Calculated properties

h-BN in P63/mmc, vacancy of B next to a vacancy of N, at the measured lattice, charge -1, spin 1/2, about C2v symmetry by PBEsol on HSE06 geometries → spin population summed over all B atoms 0.04 electrons, spin population summed over all N atoms 0.96 electrons
beta-Si₃N₄ in P6₃/m, C–B complex (CN–BSi), net charge +1, electron spin 1/2, host N site with 3 bonds to Si averaging 1.73 Å, symmetry close to C1 by HSE → spin population summed over all B atoms 0.01 electrons, spin population summed over all C atoms 0.75 electrons, spin population summed over all N atoms 0.18 electrons, spin population summed over all Si atoms 0.06 electrons
4H-SiC, N–B complex (NC–BC), 4H polytype, charge +1, spin 1/2, on the hexagonal site of C and the quasi-cubic site of C, about C1 symmetry by r²SCAN on HSE06 geometries → spin population summed over all B atoms 0.29 electrons, spin population summed over all C atoms 0.54 electrons, spin population summed over all N atoms 0.00 electrons, spin population summed over all Si atoms 0.17 electrons
low quartz (SiO₂), C–B complex (CO–BSi), charge state -1, total spin 1, approximate point group C1 by DD-PBE0 on HSE06 geometries → spin population summed over all B atoms 0.00 electrons, spin population summed over all C atoms 1.69 electrons, spin population summed over all O atoms 0.21 electrons, spin population summed over all Si atoms 0.09 electrons
Si, In–B complex (InSi–BSi), q = -1, S = 1/2, approximately C_3v symmetry by DD-PBE0 on HSE06 geometries → spin population summed over all B atoms 0.26 electrons, spin population summed over all In atoms 0.10 electrons, spin population summed over all Si atoms 0.65 electrons
monoclinic HfO₂ in P2₁/c, substitutional B impurity at the Hf site (BHf), defect charge 0, electron spin 1/2, point symmetry ~C1 by PBEsol on HSE06 geometries → spin population summed over all B atoms 0.00 electrons, spin population summed over all Hf atoms -0.02 electrons, spin population summed over all O atoms 1.02 electrons
sinoite (Si₂N₂O), H–B complex (Hᵢ–B_{Si}), defect charge -1, electron spin 1/2, point symmetry ~C1 by DD-PBE0 on HSE06 geometries (remark: this charge is never the stable one) → spin population summed over all B atoms 0.00 electrons, spin population summed over all H atoms 0.86 electrons, spin population summed over all N atoms 0.08 electrons, spin population summed over all O atoms 0.06 electrons, spin population summed over all Si atoms 0.00 electrons
GaN, vacancy–B complex (VGa–BGa), defect charge -2, electron spin 1/2, point symmetry ~C1 by PBEsol on HSE06 geometries → spin population summed over all B atoms -0.01 electrons, spin population summed over all Ga atoms 0.01 electrons, spin population summed over all N atoms 0.99 electrons
hexagonal GeO₂, substitutional B impurity at the Ge site (BGe), charge state +1, total spin 1, approximate point group C1 by r²SCAN on HSE06 geometries (remark: a lower, rearranged state exists) → spin population summed over all B atoms -0.04 electrons, spin population summed over all Ge atoms -0.03 electrons, spin population summed over all O atoms 2.07 electrons